Computed values

Within r2SCAN+D3(BJ), a two-dimensional (2D) nanosheet of monoclinic MoWZrS6 (Cm, no. 8) (2 layers) (remark: doubtful) is found to have an ionization energy of 6.17 eV.